Computed values

At the r2SCAN+rVV10 shifted to the HSE06 gap level, tetragonal Cs3Pb2Cl7 [I4/mmm] shows a real part of the refractive index at 589 nm with the electric field perpendicular to c of 1.93 and a refractive index along the c axis at 589 nm of 1.88.
According to r2SCAN+rVV10 shifted to the HSE06 gap, Na2LaPrS4 [P2/m] has a n(589 nm) for E ⊥ bc of 2.27, a refractive index along the c axis at 589 nm of 2.41 and a n_b(589 nm) of 2.41.
At the r2SCAN+rVV10 shifted to the HSE06 gap level, hexagonal Cs2RuO3 [P-62c] shows a real part of the refractive index at 589 nm with the electric field perpendicular to c of 1.87 and a refractive index along the c axis at 589 nm of 1.73.
According to r2SCAN+rVV10 shifted to the HSE06 gap, monoclinic SrPb2O2Br2 [C2/m] has a RI at 589 nm (almost normal to the bc plane) of 2.12, a n(589 nm) at 8° from c of 2.15 and a n_b(589 nm) of 2.21.
According to r2SCAN shifted to the HSE06 gap + SOC, K2LaBiTe4 [P2/m] has a n(589 nm) nearly ⊥ ab of 3.29, a principal refractive index at 589 nm (9° from a) of 4.08 and a n_b(589 nm) of 4.52.
At the r2SCAN shifted to the HSE06 gap + SOC level, orthorhombic AgPb2PaS5 [Cmc2_1] shows a refractive index n_a at 589 nm of 3.43, a n_b(589 nm) of 3.38 and a refractive index along the c axis at 589 nm of 3.08.
According to r2SCAN+rVV10 shifted to the HSE06 gap, trigonal KLiIBr [P3m1] has a real part of the refractive index at 589 nm with the electric field perpendicular to c of 1.73 and a refractive index along the c axis at 589 nm of 1.71.
At the r2SCAN+rVV10 shifted to the HSE06 gap level, K2P3 [Fmmm] shows a refractive index n_a at 589 nm of 3.20, a n_b(589 nm) of 2.30 and a refractive index along the c axis at 589 nm of 4.18.
At the r2SCAN+U shifted to the HSE06 gap level, monoclinic CsTiW2O8 [C2/m] shows a n(589 nm) at 42° from c of 1.85, a principal refractive index at 589 nm (44° from a) of 1.90 and a n(589 nm) at 15° from the b axis of 1.94.
According to r2SCAN+U+rVV10 shifted to the HSE06 gap, C2H9MnNO7P2 [Cc] has a n_b(589 nm) of 1.65, a RI at 589 nm (almost normal to the bc plane) of 1.66 and a n(589 nm) at 7° from c of 1.67.
According to r2SCAN shifted to the HSE06 gap, monoclinic ZnNbO3F [C2/m] has a n(589 nm) for E ⊥ bc of 1.88, a n_b(589 nm) of 1.88 and a refractive index along the c axis at 589 nm of 2.03.
At the r2SCAN shifted to the HSE06 gap level, orthorhombic Li2AgTcF8 [Cmmm] shows a refractive index n_a at 589 nm of 1.61, a n_b(589 nm) of 2.04 and a refractive index along the c axis at 589 nm of 2.44.
According to r2SCAN shifted to the HSE06 gap, LiCeAgSe3 [P21/m] has a n(589 nm) at 54° from c of 2.43, a principal refractive index at 589 nm (35° from a) of 2.83 and a n_b(589 nm) of 3.28.
According to r2SCAN+U shifted to the HSE06 gap, monoclinic GdMo5O8 [P2_1/c] has a principal refractive index at 589 nm (12° from a) of 3.07, a n_b(589 nm) of 3.08 and a n(589 nm) at 32° from c of 3.33.
At the r2SCAN+rVV10 shifted to the HSE06 gap level, monoclinic Ba2CaSnSe4 [P2/m] shows a principal refractive index at 589 nm (3° from a) of 2.82, a n(589 nm) nearly ⊥ ab of 2.88 and a n_b(589 nm) of 2.89.
At the r2SCAN shifted to the HSE06 gap level, monoclinic K3GaO3 [C2/m] shows a principal refractive index at 589 nm (39° from a) of 1.66, a n_b(589 nm) of 1.69 and a n(589 nm) at 51° from c of 1.70.
According to r2SCAN+rVV10 shifted to the HSE06 gap, monoclinic K2MgZn2Se4 [C2/m] has a n(589 nm) at 8° from c of 2.30, a n_b(589 nm) of 2.36 and a RI at 589 nm (almost normal to the bc plane) of 2.39.
According to r2SCAN+rVV10 shifted to the HSE06 gap, monoclinic C2H6ClN3OS [P2_1/c] has a principal refractive index at 589 nm (25° from a) of 1.74, a n_b(589 nm) of 1.76 and a n(589 nm) at 32° from c of 1.88.
According to r2SCAN+U+rVV10 shifted to the HSE06 gap, trigonal Cr3TeBr7 [P3m1] has a real part of the refractive index at 589 nm with the electric field perpendicular to c of 2.73 and a refractive index along the c axis at 589 nm of 2.53.
At the r2SCAN shifted to the HSE06 gap level, triclinic RbCl2F7 [P-1] shows a n(589 nm) nearly ⊥ ab of 1.48, a principal refractive index at 589 nm (33° from a) of 1.71 and a n(589 nm) at 26° from the b axis of 1.82.
At the r2SCAN shifted to the HSE06 gap level, monoclinic LiTbP4O12 [C2/c] shows a n_b(589 nm) of 1.61, a n(589 nm) for E ⊥ bc of 1.61 and a refractive index along the c axis at 589 nm of 1.64.
According to r2SCAN+rVV10 shifted to the HSE06 gap, orthorhombic Cs3RuO3 [Cmcm] has a refractive index n_a at 589 nm of 2.09, a n_b(589 nm) of 2.01 and a refractive index along the c axis at 589 nm of 2.01.
According to r2SCAN+rVV10 shifted to the HSE06 gap, monoclinic CsLiPuBr5 [C2/c] has a principal refractive index at 589 nm (16° from a) of 1.70, a n(589 nm) at 36° from c of 1.71 and a n_b(589 nm) of 1.71.
At the r2SCAN+rVV10 shifted to the HSE06 gap level, ZnAl2Br8 [C2/m] shows a n_b(589 nm) of 1.84, a principal refractive index at 589 nm (31° from a) of 1.89 and a n(589 nm) at 29° from c of 1.90.
At the r2SCAN+rVV10 shifted to the HSE06 gap level, triclinic C6H11ClNO2Rh [P-1] shows a principal refractive index at 589 nm (32° from a) of 1.62, a n(589 nm) at 49° from c of 1.80 and a n(589 nm) at 46° from c of 1.87.
According to r2SCAN shifted to the HSE06 gap, NaCa2RhO4 [Cmmm] has a refractive index n_a at 589 nm of 2.05, a n_b(589 nm) of 2.11 and a refractive index along the c axis at 589 nm of 2.24.
At the r2SCAN+rVV10 shifted to the HSE06 gap level, C14H9Cl3N2OS [P-1] shows a n(589 nm) at 16° from the b axis of 1.74, a principal refractive index at 589 nm (43° from a) of 1.88 and a n(589 nm) at 29° from c of 1.99.
At the r2SCAN+rVV10 shifted to the HSE06 gap level, triclinic C10H10Cl10Cu3N2 [P-1] shows a principal refractive index at 589 nm (34° from a) of 1.62, a n(589 nm) at 34° from the b axis of 1.91 and a n(589 nm) at 29° from c of 2.09.
According to r2SCAN+U shifted to the HSE06 gap, triclinic Mn5Cr4O12 [P-1] has a n(589 nm) at 27° from c of 2.17, a principal refractive index at 589 nm (46° from a) of 2.20 and a n(589 nm) at 21° from the b axis of 2.25.
According to r2SCAN shifted to the HSE06 gap, monoclinic Ca2Hf3S8 [C2/m] has a RI at 589 nm (almost normal to the bc plane) of 2.59, a n(589 nm) at 4° from c of 2.70 and a n_b(589 nm) of 2.75.
At the r2SCAN+U+rVV10 shifted to the HSE06 gap level, FeVCl6 [C2/c] shows a n(589 nm) at 4° from c of 2.04, a RI at 589 nm (almost normal to the bc plane) of 2.18 and a n_b(589 nm) of 2.19.
At the r2SCAN shifted to the HSE06 gap level, triclinic CuMnPa2O8 [P1] shows a n(589 nm) at 50° from c of 2.46, a n(589 nm) at 52° from the b axis of 2.51 and a principal refractive index at 589 nm (47° from a) of 2.58.